| compound | space group | system | method | remark | result |
|---|---|---|---|---|---|
| diamond cubic silicon | Fd-3m, no. 227 | In–Te complex (In_Si–Te_Si), charge 0, spin 1/2, about C3v symmetry, nucleus: Si with 4 Si at 2.36 Å, 4.48 Å from the atom with the most spin, mean of 3 alike | r2SCAN on HSE06 geometries | the cell is far too small for this state; the isotropic part lacks core polarization | Si-29 contact hyperfine constant -21.6 MHz; silicon-29 dipolar hyperfine coupling constant (A∥ − A_iso)/2 0.07 MHz |
| (111) surface of germanium with every outermost atom terminated by a single fluorine atom | - | etch step H(g) → H (on the site's neighbour Ge), with the surface's Ge-Ge parted (the first reaction of H• near the Ge-Ge back bond of (*Ge)3GeF), cell area 1.25 nm² | HSE06-D3(BJ)//r2SCAN+rVV10 | a state is metallic, and so sensitive to the k-mesh; its electronic state is in doubt; its k-points omit Γ, so the gap may be too wide | calculated bandgap of the thin slab with surface states in the adsorbed-product configuration 0.00 eV |
| slab model of the monoclinic HfO2 (111) surface (P21/c, free-standing, 6 cation layers) | - | Y-doped in the top cation layer, 2 Y on Hf sites and 1 oxygen vacancy per 49 Å², unpassivated | r2SCAN+rVV10 | not checked against measurements | mean change on doping in the bond vectors of cation layer 1, counted from the face near the dopants 0.42 angstrom; mean change on doping in the bond vectors of cation layer 2, counted from the face near the dopants 0.17 angstrom; mean change on doping in the bond vectors of cation layer 3, counted from the face near the dopants 0.03 angstrom; mean change on doping in the bond vectors of cation layer 4, counted from the face near the dopants 0.01 angstrom; mean change on doping in the bond vectors of cation layer 5, counted from the face near the dopants 0.01 angstrom; mean change on doping in the bond vectors of cation layer 6, counted from the face near the dopants 0.01 angstrom |
| a-HfO2-coated a-In2O3 | - | Hf atom (bonded to 5 O at 1.90 to 2.17 Å; 3.1 Å from the defect's centre; 2.3 Å into the amorphous HfO2 from the interface) at an O vacancy with 2 La in place of 2 Hf beside it (charge 0; 1.6 Å into the amorphous HfO2 from the interface) in a stack | HSE06 ΔSCF | atoms' shifts narrowly missed their lab check; one small model of the interface; includes a wider rearrangement of the stack; the frozen core made Hf's shifts 21% too large in test molecules | Hf 4f core-level shift relative to the same atom in the defect-free structure -0.28 eV |
| ordered Ga0.25Al0.75P | P-43m, no. 215 | Rh substituting for Al, alloy with ordered site occupancies | r2SCAN with HSE06 band edges | less sure for a partly filled d or f shell | (2+/1+) double donor level above the valence band 0.32 eV; (2+/1+) double donor level below the conduction band 1.99 eV; (1+/0) donor level above the valence band 0.92 eV; (1+/0) donor level below the conduction band 1.38 eV; (0/1-) acceptor level above the valence band 1.36 eV; (0/1-) acceptor level below the conduction band 0.94 eV |
| wurtzite gallium nitride | P63mc, no. 186 | Mn–Sc complex (Mn_Ga–Sc_Ga), charge +2, spin 1, about Cs symmetry, nucleus: Ga with 4 N at 1.92 to 2.08 Å, 3.19 Å from the atom with the most spin | r2SCAN on HSE06 geometries | the isotropic part lacks core polarization; in a test radical the isotropic part was over 25% off the all-electron value | isotropic hf interaction constant a of ⁶⁹Ga 25.2 MHz; axial hyperfine coupling constant b of ⁶⁹Ga (with A∥ = a + 2b) 2.07 MHz |
| NH2O⁻ attack on a SiH2(GeH3)-GeH3 cluster representing SiGe with Si–Ge bond rupture in aqueous medium | - | 3 additional explicit H₂O, etchant at 1 mol L⁻¹, associative reaction path | LC-ωPBE-D3(BJ)/SMD//B3LYP-D4 | this method missed its lab check; no saddle was found, so a constrained structure stands in for it; in ωB97M-V/SMD it lies below a neighboring minimum, so is no barrier from that side | G_rel(TS2) at 25 °C (Si–Ge bond rupture, isolated reactants = 0) 31.3 kJ mol⁻¹ |
| α-quartz SiO2(0001) surface with 9.7 geminal silanols/nm² | - | those unreacted O-H bonds that were held in place (11 per cell) around the step O-H* + SiMe3(NMe2) → O-SiMe3* + HNMe2, 1.4 nm² surface cell | finite-field PBEsol | not checked against measurements; the product may have lower forms; each bond is taken as a local mode | summed IR stretch intensity (after the step, E ⊥ surface) 71 km/mol |